(0 1 0)-oriented BaIn<sub>2</sub>Ga surface (space group Amm2), 10.1 Å thick layer; DFT-PBEsol; surface energy σ: 0.52 J m⁻²